First-principles data

baddeleyite-type HfO2, complex of a missing O atom and a substitutional Nb impurity at the Hf site, 3-fold Hf-coordinated O site, mean distance 2.08 Å, total magnetic moment 1 μB for q = +2 and 0 μB for q = +1 | HISS (remark: a lower electronic state was found; such values missed their lab check) | vertical emission energy for radiative capture of an electron by the defect in charge state +2 1.12 eV | Franck-Condon photoionization energy for electron release from charge +1 3.52 eV